1. CaNiGa<sub>4</sub> intermetallic (space group Pmma), neutral Ga vacancy (V<sub>Ga</sub>) (next to 2 Ni), periodic cell with 24 atoms: PBEsol density of states within about 0.4 eV of the Fermi level 0.297 states/eV per atom